[HSE06 hybrid DFT] magnesium cadmium zinc selenide (MgCdZnSe3) (P3m1, no. 156), (11-20) facet, 8.3 Å film: average nearest-neighbor distance ⟨dNN⟩ = 2.486 Å, slab thickness d between the centres of the outermost atoms = 6.917 Å, shortest interatomic distance d_min = 2.401 Å
[r2SCAN+SOC] rubidium sodium zinc sulfide (RbNaZnS2) (C2/c, no. 15): reciprocal of the direction-averaged inverse hole effective mass = 1.013 m₀